At the DFT-r2SCAN level, one F atom replacing one O atom in a-InGaZnO4 (O site, d(O–Ga) = 1.86, 1.90 Å, d(O–Zn) = 2.06 Å and d(O–In) = 2.29 Å in the defect-free cell) (remark: a learned potential made the glass; not checked against measurements; one site in one model) shows a Fermi level, counted upwards from the conduction band minimum, at which the ion takes two electrons and parts into a neutral O vacancy and a distant ion (charge +1) of 0.70 eV.